compound & symmetry & case & functional & remark & result \\
\hline
Ba$_{2}$Ca$_{2}$SbAsO & I4mm & - & r2SCAN and r2SCAN+rVV10 & signs depend on the cell's orientation & Pockels coefficient (r13) 4.13 pm/V; Pockels coefficient (r33) -0.87 pm/V; Pockels coefficient (r51) 0.79 pm/V \\
K$_{2}$TiF$_{6}$ (dipotassium hexafluorotitanate) & P6$_{3}$mc & conduction-band electrons & HSE06 + SOC & The electrons are so heavy that they may hop rather than move in bands, which the calculation assumes & highest power factor over relaxation time (300 K) 5.1 ×10¹⁰ W/(m K² s); highest power factor over relaxation time (600 K) 3.4 ×10¹⁰ W/(m K² s); highest power factor over relaxation time (900 K) 2.5 ×10¹⁰ W/(m K² s) \\